Within B3LYP-D4/C-PCM, the first intermediate in the aqueous cleavage of the Si-O bond of Si(OH)3-OCH3 (a cluster model of deposited SiO2) by H3PO4 (3 further explicit waters, etchant at 1 mol/L, associative path; at this point: adduct) is found to have a Si–O distance to the leaving group of 1.720 Å.
the intermediate in the aqueous cleavage of the Si-O bond of Si(OSiH3)2(O⁻)-OSiH3 (a cluster model of SiO2 in an alkali) by OH⁻ (3 further explicit waters, etchant at 1 mol/L, associative path; at this point: adduct) was studied in B3LYP-D4/C-PCM (remark: continuum solvation is poor at so high a charge), where its Si–O distance to the leaving group equals 1.853 Å.
the second transition state in the aqueous cleavage of the Si-O bond of Si(OH)2-O in the ring Si(OH)2O(SiH2O)4 (a cluster model of SiO2) by OH⁻ with N(CH3)4⁺ (3 further explicit waters, etchant at 1 mol/L, its parts already together, associative path; at this point: Si-O breaks) was studied in B3LYP-D4/C-PCM, where its Si–O distance to the leaving group equals 2.343 Å and its imag. freq. (abs. value) equals 178 cm^-1.
Within B3LYP-D4/C-PCM, the second transition state in the aqueous cleavage of the Si-O bond of SiF3-OH by H3PO4 (3 further explicit waters, etchant at 1 mol/L, associative path; at this point: H transfer) is found to have a Si–O distance to the leaving group of 1.778 Å and an imag. freq. (abs. value) of 473 cm^-1.
the third transition state in the aqueous cleavage of the Si-O bond of SiF-O at a corner of the cube Si8O12, whose other corners bear H (a cluster model of SiO2) by HF2⁻ (3 further explicit waters, etchant at 1 mol/L, associative path; at this point: H transfer) was studied in B3LYP-D4/C-PCM, where its Si–O distance to the leaving group equals 1.872 Å and its imag. freq. (abs. value) equals 282 cm^-1.
the first intermediate in the aqueous cleavage of the Si-O bond of Si(OH)F2-OSi(OH)3 (a cluster model of SiO2) by HF with H3PO4 (3 further explicit waters, etchant at 1 mol/L, its parts already together, associative path; at this point: adduct) was studied in B3LYP-D4/C-PCM, where its Si–O distance to the leaving group equals 1.659 Å.
Within B3LYP-D4/C-PCM, the first transition state in the aqueous cleavage of the Si-O bond of Si(OH)2-O in the ring Si(OH)2O(SiH2O)4 (a cluster model of SiO2) by HF with H3PO4 (3 further explicit waters, etchant at 1 mol/L, its parts already together, associative path; at this point: Si-F forms and H transfer) is found to have a Si–O distance to the leaving group of 1.644 Å, an imag. freq. (abs. value) of 196 cm^-1, a length of the forming Si–F bond of 2.102 Å and a ∠(forming bond, bond to LG) of 83 deg.
gas-phase SiH3N(CH3)2 + CH3CH2OH ⟶ SiH2(N(CH3)2)(OCH2CH3) + H2 was studied in ωB97X-D3(BJ), where its length of the newly formed Si–O bond in the first product equals 1.65 Å, its Mayer bond order between the newly bonded Si and O atoms in the first product equals 1.15, its Hirshfeld atomic charge of silicon in product 1 equals 0.40 e, its d(H–H) of the new bond in the second product equals 0.76 Å and its Mayer bond index for the second product's new H-H bond equals 1.00.
the first reaction intermediate formed when the H2PO4⁻ ion cleaves the Si-O bond of Si(OSiH3)(OH)2-OH (a model cluster for SiO2) in aqueous solution (3 further explicit waters, etchant at 1 mol/L, associative path; at this point: adduct) was studied in B3LYP-D4/C-PCM, where its Si–O distance to the leaving group equals 1.691 Å.
Within B3LYP-D4/C-PCM, the INT3 species formed when aqueous H3PO4 cleaves the Si-O bond of the SiO2 cluster model Si(OSiH3)F2-OSiH3 (3 further explicit waters, etchant at 1 mol/L, associative path; at this point: adduct) is found to have a Si–O distance to the leaving group of 1.888 Å.
Within B3LYP-D4/C-PCM, Int2 (Si(OSiH3)(OH)2-OSiH3 + H3PO4, Si–O cleavage, SiO2 cluster model, aq.) (6 further explicit waters, etchant at 1 mol/L, associative path; at this point: adduct) is found to have a Si–O distance to the leaving group of 1.939 Å.
the first transition state in the aqueous cleavage of the Si-O bond of Si(OH)2-O in the ring Si(OH)2O(SiH2O)4 (a cluster model of SiO2) by H3PO4 with H3O⁺ (3 further explicit waters, etchant at 1 mol/L, its parts already together, associative path; at this point: Si-O forms) was studied in B3LYP-D4/C-PCM, where its Si–O distance to the leaving group equals 1.682 Å, its imag. freq. (abs. value) equals 114 cm^-1, its length of the forming Si–O bond equals 2.316 Å and its ∠(forming bond, bond to LG) equals 178 deg.
the third transition state in the aqueous cleavage of the Si-O bond of SiF3-OHf(OH)3 (a cluster model of a silicate of Hf) by OH⁻ (3 further explicit waters, etchant at 1 mol/L, associative path; at this point: Si-O forms and H transfer) was studied in B3LYP-D4/C-PCM, where its Si–O distance to the leaving group equals 1.754 Å, its imag. freq. (abs. value) equals 85 cm^-1, its length of the forming Si–O bond equals 3.066 Å and its ∠(forming bond, bond to LG) equals 82 deg.
the intermediate in the aqueous cleavage of the Si-O bond of Si(OSiH3)3-OH (a cluster model of SiO2) by water (helped by HF) (3 further explicit waters, etchant at 1 mol/L, associative path; at this point: adduct) was studied in B3LYP-D4/C-PCM, where its Si–O distance to the leaving group equals 1.998 Å.
the second transition state in the aqueous cleavage of the Si-O bond of Si(OSiH3)2(O⁻)-OSiH3 (a cluster model of SiO2 in an alkali) by HF (3 further explicit waters, etchant at 1 mol/L, associative path; at this point: Si-O breaks) was studied in B3LYP-D4/C-PCM, where its Si–O distance to the leaving group equals 2.441 Å and its imag. freq. (abs. value) equals 135 cm^-1.
Within B3LYP-D4/C-PCM, the second intermediate of the SiF3–OSi(OH)3 cluster (modelling SiO2) during hydrolytic cleavage of its Si–O bond in water (4 further explicit waters, in pure water, associative path; at this point: adduct) is found to have a Si–O distance to the leaving group of 1.644 Å.
Within B3LYP-D4/C-PCM, the first intermediate in the cleavage of the Si–O bond of the SiO2 cluster model Si(OH)3-OSiH3 by H3PO4 in aqueous solution (1 further explicit water, etchant at 1 mol/L, associative path; at this point: adduct) is found to have a Si–O distance to the leaving group of 1.703 Å.
Within B3LYP-D4/C-PCM, the second intermediate in the aqueous cleavage of the Si-O bond of SiF3-OSi(OH)3 (a cluster model of SiO2) by H2O2 (keeping its O-O bond) (3 further explicit waters, etchant at 1 mol/L, associative path; at this point: adduct) is found to have a Si–O distance to the leaving group of 1.704 Å.
Within B3LYP-D4/C-PCM, the first intermediate of hydrolysis of the Si-O bond of the SiO2 cluster model SiF3-OSiH3 in water (no further explicit waters, etchant at 1 mol/L, associative path; at this point: adduct) is found to have a Si–O distance to the leaving group of 1.618 Å.
the first transition state in the aqueous cleavage of the Si-O bond of Si(CH3)2(OH)-OSi(OH)3 (a cluster model of a low-k organosilicate) by OH⁻ with N(CH3)4⁺ (3 further explicit waters, etchant at 1 mol/L, its parts already together, associative path; at this point: Si-O forms and H transfer) was studied in B3LYP-D4/C-PCM, where its Si–O distance to the leaving group equals 1.677 Å, its imag. freq. (abs. value) equals 148 cm^-1, its length of the forming Si–O bond equals 2.296 Å and its ∠(forming bond, bond to LG) equals 81 deg.